At the r²SCAN+rVV10 level, ordered MoS0.5Se1.5 in #164 shows a calculated smallest direct gap of 1.543 eV.

At the GW (G0W0 from PBE) level, tetragonal lead titanium oxide in #99 (+2.4% uniaxial strain along [110]) shows a calculated smallest direct gap of 3.530 eV.